DFT results

r2SCAN+rVV10 predicts that the etch step Br2(g) → Br (held as an anion, near the surface but with no covalent bond to it) + Br (on a further Ge and a further Ge), with the surface's Ge-Ge parted (the first reaction of Br2 near the Ge-Ge back bond of (*Ge)2GeBr2; once the site has reacted with 1 HBr) on dimerized Ge(100)-(2×1) with one terminal Ge-H bond per dimer atom (supercell cross-section 1.28 nm²) has a Br-Br distance at the transition state (a bond that the reaction breaks) of 2.63 Å.